Q: What does r²SCAN+D3(BJ) give for a (11-20)-oriented surface of Y2PtTe [R-3m, rhombohedral] (4.1 Å film)?
A: The work function Φ is 3.46 eV.

Measurements on undoped ZnTe (F-43m) find a band gap of 2.28 eV (298 K).
Task: estimate the TASK result for a S substitutional on Te in ZnTe [F-43m, cubic] (12.5% S).
Answer: calculated widest gap in the density of states around EF 1.940 eV and calculated occupied-unoccupied gap 1.940 eV